Calculated properties

Formula, Symmetry, Case, Method, Remark, Result
4-layer stack of BN in Ab Bc Cb Bc stacking, -, "stacking listed bottom to top, anions in uppercase", rev-vdW-DF2, not checked against measurements, valence band maximum relative to the vacuum above -5.900 eV; conduction band minimum relative to the vacuum above -1.786 eV
ZnO (space group P63mc) doped with 1.2×10²¹ cm⁻³ Lu (2.78% of the Zn sublattice), -, "neutral dopants on a regular lattice, r2SCAN cell of the dopant-free crystal, SOC off", LAK on r2SCAN geometries, not checked against measurements, shift of the valence band edge on doping (aligned at the host's cores) -0.023 eV; spectral weight kept by the valence band edge 90 %; share of the valence band edge on Lu 0.1 %; shift of the conduction band edge on doping (aligned at the host's cores) 0.007 eV; spectral weight kept by the conduction band edge 99 %; share of the conduction band edge on Lu 2.0 %
N on O's site in amorphous In-Ga oxide (In:Ga = 3:1), -, "at an O site originally bonded to Ga at 1.81 Å, Ga at 1.99 Å, In at 2.10 Å", HSE06, "a learned potential made the glass; not checked against measurements, and a related check on crystals missed; one site in one model; includes a lasting rearrangement of the glass", transition level above valence band (+1/-1) 1.97 eV
bare Cu(111) substrate, -, "ordered monolayer of the alkyne C10H18 (R-C≡CH → RCC* + ½ H2, R = octyl), coverage 5.21 molecules nm⁻², 2 per surface cell", optB88-vdW on rev-vdW-DF2 geometries, this kind of calculation missed its lab check; such changes were mostly too negative; noisy by about 0.05 eV, change in work function on coating -1.86 eV
reaction CH4* → CH3* + H* on Al-terminated θ-CuAl2(001) precovered with 8.2 CH3 per nm², -, in-plane cell area 1.46 nm², harmonic transition-state theory on RPBE//rev-vdW-DF2, the surface itself rearranges, "log10 of the forward rate constant in s⁻¹ (200 °C) -24.3; log10 of the forward rate constant in s⁻¹ (300 °C) -18.4; log10 of the forward rate constant in s⁻¹ (400 °C) -14.3; log10 of the reaction probability per collision from the gas (300 °C, if the layer doesn't block it) -31.5"
[HfCl3(OH)3]²⁻ anion in water, -, "geometry: octahedral, multiplicity: 1", ωB97M-V/SMD//B3LYP-D4 with 12 explicit outer waters, -, total intrinsic atomic orbital charge on the outer waters -0.36 e
"crystalline SiO2 in the α-cristobalite form, (101) face, with 4.9 F atoms/nm²", -, "ligand transfer F* + SiCl2(CH3)2 → Cl* + SiFCl(CH3)2, which hands Cl to a top Si atom (originally bonded to 3 O and 1 F), surface area of 1.63 nm² per cell", r2SCAN+rVV10, -, Bader charge of the reacting F atom at the transition state -0.91 e; Bader charge of the reacting Cl atom at the transition state -0.73 e
H at an interstitial site in amorphous In-Ga-Zn oxide (In:Ga:Zn = 10:1:1 at. ratio), -, "sample #6 (177 atoms), Fermi level at the CBM, relative to ½H2", r²SCAN, a learned potential made the glass; not checked against measurements, "formation energy at the most stable site (charge +1) -1.69 eV; formation energy at the most stable site (charge -1, counting only the hydride at -1) 0.78 eV"
cubic SrTiO3, Pm-3m, "Al in an interstitial position, chemical potentials referenced to the elemental phases", HSE06, a lower state may be missing; not checked against measurements, formation energy with Fermi level in mid gap -1.47 eV; most stable charge with Fermi level in mid gap 3 e; formation energy with Fermi level at valence band top (charge +3) -6.46 eV
CH2CHCH* on Ir(211), -, -, r2SCAN+rVV10//rev-vdW-DF2, the same calculation in rev-vdW-DF2 missed its lab check, formation energy (against CH4(g) and H2(g)) 1.60 eV
AlH(CH3)I on Al-terminated Al3Ta(110), -, -, RPBE//rev-vdW-DF2, the same calculation in rev-vdW-DF2 missed its lab check on binding energies, harmonic free energy of adsorption at 10 Pa (200 °C) -0.01 eV; harmonic free energy of adsorption at 10 Pa (300 °C) 0.27 eV; harmonic free energy of adsorption at 10 Pa (400 °C) 0.54 eV
Nd-doped wurtzite GaN with Nd on 16.7% of cation sites, -, "unstressed, one Ga40Nd8N48 SQS, uniform polarity inversion across the flat-layer hexagonal state", GGA-PBEsol, not checked against measurements, "switching barrier 365.1 meV per formula unit; energy of the reversed state relative to the start, with the dopants left in place 6.2 meV per formula unit; spontaneous polarization (half the charge switched along c) 119.8 μC/cm²"
amorphous In-Ga-Zn oxide (In:Ga:Zn = 1:1:2), -, "In atom (bonded to 5 O at 2.05 to 2.28 Å), defect-free, quenched sample 5", LAK on r2SCAN geometries, "such values missed their lab check, which had only other elements; a learned potential made the glass", quadrupole coupling C_Q of ¹¹⁵In 300 MHz
"P42/nmc-phase ZrO2 whose cation sites are 12.5% Y and whose O sites are 3.12% vacant, the vacancies compensating the dopant", -, "in-plane lattice fixed to the polar phase's (111) plane at 0% biaxial strain, most stable orientation of this phase, one Zr28Y4O62 special quasirandom structure", r2SCAN+rVV10, "the tetragonal cell is distorted, and is tetragonal only on average", volume per cation site 34.16 Å³; mean in-plane stress (positive if tensile) 1.8 GPa
SiBrCH3* → SiCH3* + Br* on Si-terminated TiSi(210) (b < c < a), -, -, rev-vdW-DF2, -, Si-Br distance in the transition state (breaking bond) 2.96 Å; magnitude of the transition state's imaginary frequency (rigid slab) 35 cm-1; net Bader charge on the adsorbate in the transition state -0.67 e; zero-point correction to the forward barrier -0.02 eV
Si2ON2, Cmc21, Sc on Si's site, r2SCAN with HSE06 band edges, less sure for a partly filled d or f shell; an unsure finite-size correction; the host's gap may be too narrow; this method missed its lab check, transition level above valence band (-1/-3) 6.24 eV; transition level below conduction band (-1/-3) 0.38 eV
W, Im-3m, "substrate-free layer, 0.67 nm thick, parallel to the (110) plane, slab of 3 atomic layers, ordered Cl adlayer (7 atoms/nm²) on the top surface", r²SCAN, -, height of Cl above the film's highest atom 1.88 Å; shortest distance from adsorbed Cl to W 2.45 Å
amorphous InGaZnO4, -, "O atom (bonded to 1 Ga and 3 Zn; 3.75 Å from the defect) at interstitial H (charge -1; as a hydroxyl; nearest metals Ga at 2.4 Å, Ga at 2.4 Å, Zn at 2.6 Å, Zn at 3.1 Å and Zn at 3.1 Å)", HSE06 on r2SCAN geometries, "such values missed their lab check; a learned potential made the glass; metals trap two of the electrons, and in HSE06 such forms are almost never as stable as charge +1; includes a lasting rearrangement of the glass", quadrupole coupling C_Q of ¹⁷O -2.59 MHz
the gas-phase reaction SnCl3(NHEt) → SnCl3(NH2) + C2H4, -, -, r2SCAN-D4//PBE0-D3(BJ), not checked against measurements, activation enthalpy at 298 K (one step) 240.3 kJ/mol
interstitial O2 molecule in amorphous In-Ga-Zn oxide (In:Ga:Zn = 2:1:3), -, "at a site beside a void where it rests at charge 0 as a triplet O2 molecule, with O bonded to Zn at 2.29 Å, and O bonded to In at 2.55 Å", HSE06 (relaxed in HSE06), "a learned potential made the glass; not checked against measurements, and a related check on crystals missed; one site in one model; includes a lasting rearrangement of the glass", effective correlation energy U 0.03 eV
electron-attachment-induced cleavage of vapor-phase SeH(CF3) into neutral Se(CF3) and the atomic hydrogen anion, -, -, PBE0-D3(BJ)//ωB97X-D3(BJ), not checked against measurements, thermochemical threshold energy at 0 K 2.64 eV
monoclinic HfO2, P21/c, "Li on Hf's site, charge -2, spin 1/2, about C1 symmetry, nucleus: Hf with 7 O at 2.04 to 2.22 Å, 2.21 Å from the atom with the most spin", r2SCAN on HSE06 geometries, this charge is never the stable one, net spin on the atom (in its Voronoi cell) -0.012 electrons
amorphous HfO2 on amorphous InGa3Zn2O8, -, "O atom (bonded to 1 Zn at 2.14 Å, 2 Hf at 2.17 to 2.33 Å and 1 In at 2.25 Å; 0.7 Å into the amorphous InGa3Zn2O8 from the interface) in a stack", r2SCAN ΔSCF on HSE06 geometries, atoms' shifts narrowly missed their lab check; one small model of the interface, core-level O 1s binding-energy shift (relative to the mean line inside the amorphous InGa3Zn2O8) -0.99 eV
H-covered (0001) face of 4H-SiC, -, "reaction CH3(g) + H* → CH4(g) (abstraction by a radical) at a surface Si atom, A = 0.98 nm² per surface cell", transition-state theory on HSE06-D3(BJ)//r2SCAN+rVV10, r2SCAN+rVV10 missed its lab check on barriers, "log10 of the rate of crossing the barrier in s⁻¹ (from the gas at 1 Torr, per free site, 1100 °C) 4.3; log10 of the rate of crossing the barrier in s⁻¹ (from the gas at 1 Torr, per free site, 1350 °C) 4.4; log10 of the rate of crossing the barrier in s⁻¹ (from the gas at 1 Torr, per free site, 1600 °C) 4.5"